| Formula | Symmetry | System | Functional | Remark | Result |
|---|---|---|---|---|---|
| the reaction Si2Cl6* → 2 SiCl3* on Si-terminated IrSi(011) (axes b < a < c) precovered with 3.8 PF3 per nm² | - | 1.57 nm² cell | optB88-vdW//rev-vdW-DF2 | the same calculation in rev-vdW-DF2 missed its lab check on clean surfaces' barriers; only an estimate, as no saddle converged | transition-state energy relative to the adsorbed reactant 2.22 eV; apparent activation energy relative to the gas-phase reactant 1.46 eV |
| cubic zinc selenide | - | (H_i + V_Se) complex, lowest-energy configuration for each charge state | r2SCAN | not checked against measurements | lowest principal elastic dipole moment at charge -1 and EF = Ev (positive sign: defect expands the lattice) -10.1 eV; middle eigenvalue of the elastic dipole tensor, charge state -1, EF at the valence band maximum (positive for lattice expansion) -9.7 eV; maximum eigenvalue of the elastic dipole tensor Pij for q = -1 and EF = E_VBM (positive = expansive) -2.8 eV |
| amorphous In-Ga-Zn-O (In:Ga:Zn = 4:1:1) | - | 12 Zn atoms, non-defective cell, melt-quench realization 6 | LAK on r2SCAN geometries | such values missed their lab check; a learned potential made the glass | mean absolute ⁶⁷Zn quadrupolar coupling constant C_Q over all sites 20.3 MHz; ⟨abs(C_Q)⟩ of ⁶⁷Zn over the 9 sites with 4 Zn–O bonds each 21.1 MHz; ⟨abs(C_Q)⟩ of ⁶⁷Zn over the 3 sites with 5 Zn–O bonds each 17.6 MHz |
| β-gallium oxide | - | (Li_Ga + Fe_Ga) complex, charge -1, spin 2, on the Ga site with 4 O at a mean 1.84 Å and the Ga site with 6 O at a mean 2.00 Å, about C1 symmetry, nucleus: Fe with 6 O at 1.70 to 2.12 Å, part of the defect and with the most spin | HSE06 | transition-metal guests' couplings missed their lab check; the orbital term is left out, and may be large | isotropic ⁵⁷Fe hyperfine coupling constant A_iso -19.6 MHz; anisotropic ⁵⁷Fe hyperfine coupling constant b (A∥ = a + 2b) -4.25 MHz |
| near-interfacial O_i defect in an a-Al2O3/a-InGaZn4O7 stack | - | amorphous Al2O3 layer, 5.1 Å away from interface 1, bonded to 3 aluminum atom(s) when the charge is 0 and 3 when it is -2 | r2SCAN | one site in one model; the defect moves or rebonds away from this site; the same calculation in HSE06 missed its lab check | defect level (0/-1) above EV of a-InGaZn4O7 0.73 eV |
| h-boron nitride | - | (Si_B + Si_B) complex, at the measured lattice, charge +1, spin 1/2, about C1 symmetry, nucleus: Si with 3 N at 1.69 to 1.71 Å, part of the defect and with the most spin | PBEsol on HSE06 geometries | - | Voronoi spin population of the atom 0.563 electrons |
| m-hafnium oxide | - | (Y_Hf + Ti_Hf) complex, charge 0, spin 1/2, about C1 symmetry, nucleus: Y with 7 O at 2.15 to 2.46 Å, part of the defect, 4.54 Å from the atom with the most spin | DD-PBE0 on HSE06 geometries | a lower, rearranged state exists; the isotropic part lacks core polarization | isotropic HFCC of ⁸⁹Y -6.60 MHz; ⁸⁹Y dipolar hyperfine coupling constant T (A∥ = A_iso + 2T) -1.53 MHz |
| amorphous In-Ga-Zn-O (In:Ga:Zn = 3:1:1) | - | O atom (bonded to 2 In and 1 Ga; 2.81 Å from the defect) at an O vacancy with one H 2.8 Å away (charge -1; as H on metal; the missing O was bonded to 3 In; the metals nearest to the vacant site are In at 1.6 Å, In at 1.8 Å, In at 2.3 Å, In at 3.2 Å and Ga at 3.6 Å) | LAK on r2SCAN geometries | such values missed their lab check; a learned potential made the glass; it may ionize in a larger cell; metals trap two of the electrons, and in HSE06 such forms are almost never as stable as charge +1 | ¹⁷O quadrupole coupling constant (C_Q) 3.70 MHz |
| amorphous Ga-Zn mixed oxide with a molar Ga-to-Zn ratio of 1:1 | - | O atom (bonded to 2 Ga and 1 Zn; 2.57 Å from the defect) at an O vacancy with one H 2.2 Å away (charge -1; as H on metal; the missing O was bonded to 2 Ga and 2 Zn; the metals nearest to the vacant site are Ga at 1.4 Å, Ga at 1.6 Å, Zn at 2.1 Å, Zn at 2.6 Å and Zn at 2.7 Å) | r2SCAN | not checked against measurements; a learned potential made the glass; metals trap two of the electrons; without the cell's charged background, about 0.2 eV higher per unit of positive charge; with the core hole its sign may differ | initial-state O 1s core-level shift (CLS) from the mean O binding energy in the defect-free film -0.35 eV; initial-state ΔBE(O 1s) vs. the same atom without the defect -0.37 eV |
| reactant complex of the gas-phase ligand exchange Rh(EtCp)(CO)2 + AlCl3 → RhCl(CO)2 + Al(EtCp)Cl2 | - | in the singlet electronic state | ωB97M-V//ωB97X-D3(BJ) | not checked against measurements | enthalpy minus the summed enthalpies of the isolated reactants, all at 298 K -119.0 kJ mol⁻¹ |
| dissociation of adsorbed Zr(CH3CH(CH2)CH3)Br3 into adsorbed ZrBr3 and adsorbed CH3CH(CH2)CH3 on Al-terminated D023-ZrAl3(110) | - | - | RPBE//rev-vdW-DF2 | - | transition-state energy relative to the adsorbed reactant 0.37 eV |
| amorphous In-Ga-Zn oxide (In:Ga:Zn = 3:2:1) | - | Zn atom (with a share of the trapped electrons; neighbours O at 2.01, 2.09 and 2.11 Å; nearest metal Ga at 2.65 Å; 1.59 Å from the defect) at an O vacancy (charge 0; the missing O was bonded to 1 In, 1 Ga and 1 Zn; nearest metals Zn at 1.6 Å, Ga at 1.6 Å, In at 2.2 Å, Ga at 3.2 Å and Ga at 3.7 Å) | r2SCAN ΔSCF | not checked against measurements; a learned potential made the glass | ΔEB(Zn 2p) with respect to the pristine-film Zn average 0.12 eV |
| the reaction NH3* → NH2* + H* on Al/Ni-terminated NiAl(110) precovered with 6.4 NH per nm² | - | 0.94 nm² cell | rev-vdW-DF2 | - | transition-state N–H bond length for the bond being broken 1.54 Å; magnitude of the imaginary vibrational wavenumber at the saddle point, slab kept rigid 985 1/cm; transition-state net Bader charge of the adsorbate -0.59 e; ZPE correction to Ea,fwd -0.24 eV |
| amorphous Ga-Zn mixed oxide with a molar Ga-to-Zn ratio of 1:2 | - | O atom (bonded to 1 Ga and 3 Zn; 3.77 Å from the defect) at an O vacancy (charge +2; the missing O was bonded to 1 Ga and 2 Zn; nearest metals Zn at 2.1 Å, Zn at 2.1 Å, Ga at 2.5 Å, Zn at 2.9 Å and Zn at 3.3 Å) | r2SCAN | such values missed their lab check; a learned potential made the glass; includes a lasting rearrangement of the glass | ¹⁷O quadrupole coupling constant (C_Q) -2.80 MHz; asymmetry parameter η of the electric field gradient tensor 0.72 |
| Bi adatom on Pt(111) | - | - | RPBE | the same calculation in r2SCAN+rVV10 missed its lab check on metal adatoms | adatom binding energy relative to the free atom (negative = bound) -3.848 eV |
| H-decorated V_O near the interface between SiO2 and the polar GaN surfaces | - | a-SiO2/GaN(000-1) N-face, interface 2, 1.4 Å into the a-SiO2 | HISS | one site in one model; the passivant doesn't stay bonded at the defect; a nearby site is lower; a lower state of another sort isn't counted; includes a wider rearrangement of the stack; the same calculation in HSE06 missed its lab check | defect transition level (+3/+1) above EV of GaN 2.01 eV |
| gas-phase dissociative ionization e⁻ + Hf(iPr)Cl3 → Hf(iPr)Cl2 + Cl⁺ + 2 e⁻ | - | - | CCSD(T)//ωB97X-D3(BJ) | not checked against measurements | thermodynamic energy threshold E_thr at 0 K 18.38 eV |
| nickel monosilicide (NiSi) | #62 | randomly distributed Hf_Si substitutional defects, 3.1 defects per 100 lattice sites, i.e. 6% of the Si sublattice | PBEsol | many defects may have changed form on relaxing | mass density 6.64 g/cc; volume change relative to the perfect crystal with the same number of lattice sites (uncertainty at least 0.5 percentage points) 1.7 % |
| ordered Hf0.5Zr0.5O2 | #7 | (W_Hf + La_Zr) complex, polar orthorhombic phase, Hf and Zr in alternate (001) planes, charge 0, spin 1/2, about C1 symmetry, nucleus: La with 8 O at 2.29 to 2.89 Å, part of the defect, 3.74 Å from the atom with the most spin | HSE06 | hardly checked against measurements for such a metal; the isotropic part lacks core polarization | ¹³⁹La isotropic hyperfine coupling constant -0.59 MHz; lanthanum-139 axial hyperfine parameter b (with A∥ = a + 2b) 0.48 MHz |
| β-Si3N4(0001) at a coverage of 6.0 F nm⁻² plus 6.0 NH nm⁻² | - | reaction Si* + F* + iPrOH(g) → Si(OiPr)* + HF(g) at a top Si atom (originally bonded to 3 N and 1 F), simulation cell with a 1.50 nm² cross-section parallel to the surface | r2SCAN+rVV10 | not checked against measurements | reaction energy of ligand uptake 0.26 eV |
| AsH3 on GaN(0001) with 75% of top Ga sites capped by NH2 and 25% by NH3 | - | associative (non-dissociative) adsorption at 0.95 nm⁻² | r2SCAN+rVV10 | not checked against measurements; the slab has an unscreened polarization field | adsorption energy, negative when adsorption is favourable -0.22 eV |
| gaseous PH2(NiPr2) | - | name: (diisopropylamino)phosphine | ωB97X-D3(BJ) | - | net Hirshfeld charge on the P atom 0.08 e; Hirshfeld charge of each terminal hydrogen attached directly to the central phosphorus -0.03 e; Hirshfeld partial charge on the N(CH(CH₃)₂)₂ ligand -0.03 e |
| amorphous In-Ga-Zn oxide (In:Ga:Zn = 2:3:1) | - | O atom (bonded to 1 In, 1 Ga and 2 Zn at 1.87 to 2.11 Å), defect-free, quenched sample 6 | r2SCAN with semicore states | such values missed their lab check; a learned potential made the glass | ¹⁷O quadrupole coupling constant (C_Q) -2.70 MHz |
| titanium disilicide (TiSi2) | #63 | Sn_Si, lowest of the nonequivalent sites, elemental-reference or zero-vacancy-energy bounds for the rich limits, equilibrium with other compounds disregarded | RPBE on r2SCAN geometries | not checked against measurements | solution energy of Sn under Ti-rich conditions, relative to bulk Sn 0.65 eV; solution energy of Sn under Si-rich conditions, relative to bulk Sn 1.34 eV |